HSE06 gives monoclinic ZrTaPtGe2 (space group Cm, no. 8) a density of electronic states g(E) within roughly 0.4 eV on either side of the Fermi level of 0.379 states/eV per atom. BEEF-vdW predicts that a neutral Rh-on-Si antisite in Mg3RhAl3Si2 (space group P31m) (54-atom cell) (remark: doubtful) has a density of electronic states g(E) within roughly 0.4 eV on either side of the Fermi level of 0.315 states/eV per atom. HSE06 predicts that neutral interstitial H in monoclinic Ba2GaTe4 (space group P21/m, no. 11) (28-atom cell) (remark: doubtful) has a density of electronic states g(E) within roughly 0.4 eV on either side of the Fermi level of 0.098 states/eV per atom. HSE12s gives tetragonal HfTaAg (space group P4/nmm, no. 129) a density of electronic states g(E) within roughly 0.4 eV on either side of the Fermi level of 0.704 states/eV per atom.